Calculated properties

compound; case; method; remark; surface energy γ (mean of both faces, relative to the equally strained crystal) [J/m2]; total energy referenced to the zero-strain bulk monoclinic phase (space group P21/c) [meV per cation]; relative energy of the identically strained bulk counterpart (unstrained monoclinic P21/c bulk taken as zero) [meV per cation]; magnitude of the vacuum-level offset between the two faces [eV]
free-standing ZrO2 slab (parent phase: monoclinic P21/c, orientation: (010), cation layers: 6); biaxial strain ε = -3%, bare surfaces; PBEsol on r²SCAN+rVV10 geometries; not checked against measurements; 1.3; 391.6; 41.8; 0.00